DFT results

- Cu6GaSn (P-6m2), neutral Cu vacancy (site 2 of 2), 24-atom cell: r2SCAN mean radial shift ⟨Δr⟩ of the defect's first neighbours (negative if inward) -0.015 angstrom, largest displacement of a host atom 0.142 angstrom
- GeSi4C4Sn (P3m1, no. 156), neutral C-site vacancy (site 3 of 4), 30-site supercell: r2SCAN mean radial shift ⟨Δr⟩ of the defect's first neighbours (negative if inward) -0.195 angstrom, largest displacement of a host atom 1.039 angstrom
- CoNi3Si8 (Pmmm, no. 47), neutral Co-on-Si antisite (next to 2 Co, 2 Ni and 6 Si), 24-site supercell: PBE mean radial shift ⟨Δr⟩ of the defect's first neighbours (negative if inward) -0.016 angstrom, largest displacement of a host atom 0.151 angstrom
- BaPd2As2 (P2/m, no. 10), neutral Ba-site vacancy, 30-site supercell: PBEsol mean radial shift ⟨Δr⟩ of the defect's first neighbours (negative if inward) -0.014 angstrom, largest displacement of a host atom 0.077 angstrom
- zinc aluminum selenide (ZnAl2Se4) (I-4, no. 82), neutral Zn-site vacancy, 35-site supercell: r2SCAN mean radial shift ⟨Δr⟩ of the defect's first neighbours (negative if inward) -0.081 angstrom, largest displacement of a host atom 0.093 angstrom
- HfSiSe (P4/nmm), neutral Se vacancy, under -1% of biaxial strain in the (001) plane, 24-atom cell: PBEsol mean radial shift ⟨Δr⟩ of the defect's first neighbours (negative if inward) -0.027 angstrom, largest displacement of a host atom 0.055 angstrom
- MoPt2-type WPt2, neutral Pt-site vacancy, 27-site supercell: r2SCAN mean radial shift ⟨Δr⟩ of the defect's first neighbours (negative if inward) -0.039 angstrom, largest displacement of a host atom 0.126 angstrom
- CsSb2S4 (P-1), neutral S vacancy (site 4 of 4), 28-atom cell: PBE mean radial shift ⟨Δr⟩ of the defect's first neighbours (negative if inward) -0.113 angstrom, largest displacement of a host atom 0.382 angstrom